Calculated properties

Calculations on the reaction O-H* + HfCp2Cl2 → O-Hf(C5H5)Cl2* + CpH (HfCp2Cl2 = dichlorobis(cyclopentadienyl)hafnium) at a full inhibitor layer of (dimethylamino)trimethylsilane (bound by SiMe3(NMe2) + H* → SiC3H9* + C2H7N; 2.8 per nm²), less one molecule per cell, on amorphous SiO2 with 4.1×10¹⁴ OH/cm² (1.45 nm² cell, gas at 10 Pa) with transition-state theory on HSE06-D3(BJ)//r2SCAN+rVV10 (remark: not checked against measurements; one patch of a glass that a learned potential made; the slab has a lower form; with estimated vibrations) yield a log10 of the rate constant of the reaction from the adsorbed state in s⁻¹ (250 °C) of -9.4.

With transition-state theory on ωB97M-V//r2SCAN+rVV10, we obtain for the reaction [C2H3O2]* + Hf(NMe2)4 → NMe2* + [C2H3O2]Hf(NMe2)3 (Hf(NMe2)4 = tetrakis(dimethylamido)hafnium) at a full inhibitor layer of acetic acid (bound by AcOH + NH2* → C2H3O2* + NH3; 4.3 per nm²) on NH2/NH-terminated amorphous Si3N4 (4.3 NH2/nm², 4.3 NH/nm²) (1.16 nm² cell, gas at 10 Pa) (remark: not checked against measurements; an unconfirmed saddle; its edge-sharing tetrahedra may be unusually reactive; one patch of a glass that a learned potential made; the slab has a lower form; with estimated vibrations) a log10 of the rate constant of the reaction from the adsorbed state in s⁻¹ (250 °C) of -6.9.